First-principles data

[r2SCAN] perovskite O3RhSc: energy of formation = -2.35 eV per atom
[r2SCAN] Al2CNTi4 in P-3m1: energy of formation = -1.04 eV per atom
[r2SCAN] Ge4ScTi6 in R-3m: energy of formation = -0.64 eV per atom
[r2SCAN+rVV10] MnS6Te2 in C2/m: energy of formation = -0.19 eV per atom
[r2SCAN+rVV10] Cl6In2TlTm in R-3: energy of formation = -1.71 eV per atom
[r2SCAN] CaPPd3 in P4/nmm: energy of formation = -0.85 eV per atom
[r2SCAN+rVV10] La3Rb4ScSe8 in R-3m: energy of formation = -2.01 eV per atom
[r2SCAN+rVV10] AuBa3 in Cmcm: energy of formation = -0.39 eV per atom
[r2SCAN+rVV10] FHgO4Tc in C2/m: energy of formation = -1.30 eV per atom
[r2SCAN+U] Cu3Fe2O18Se6 in P2_1/c: energy of formation = -1.03 eV per atom
[r2SCAN] Mg4N8Nb3Zr in R-3m: energy of formation = -1.30 eV per atom
[r2SCAN+U] FeMo2O8Tl in Pnma: energy of formation = -1.80 eV per atom
[r2SCAN+rVV10] Rh2Te4Zn in Fd-3m: energy of formation = -0.43 eV per atom
[r2SCAN] Au3Ba2Ge4Pd in P-4m2: energy of formation = -0.56 eV per atom
[r2SCAN] Sc5Ru4Ir in P4/mmm: energy of formation = -0.69 eV per atom
[r2SCAN] Zr2FeP2 in C2/m: energy of formation = -1.17 eV per atom
[r2SCAN] Cs3F6Sc in P2_1/c: energy of formation = -3.55 eV per atom
[r2SCAN+rVV10] YZrSb2 in R-3m: energy of formation = -1.06 eV per atom
[r2SCAN] Ag6SeSCl2 in P1: energy of formation = -0.32 eV per atom
[r2SCAN] GaPd2SbTi2 in I-42d: energy of formation = -0.65 eV per atom
[r2SCAN+U+rVV10] Br2ITi in Amm2: energy of formation = -1.24 eV per atom
[r2SCAN] Ag3Cd3Y2 in R3m: energy of formation = -0.30 eV per atom
[r2SCAN] CaLaPt4 in F-43m: energy of formation = -1.11 eV per atom
[r2SCAN] N6NbSc2Zr3 in C2/m: energy of formation = -1.92 eV per atom